Calculated properties

| Crystal | Symmetry | Method | Remark | Highest optical phonon frequency at Γ [cm⁻¹] |
|---|---|---|---|---|
| As3Au4PSr4 | Imm2, orthorhombic | r2SCAN | without LO-TO splitting | 307 |